Calculated properties

wurtzite AlN in which Ti replaces 2.08% of the cations and C replaces 2.08% of the anions (fully relaxed Al47TiCN47 supercell, one special quasi-random structure) was studied in r²SCAN+rVV10, where its mean Bader charge of N equals -2.48 e.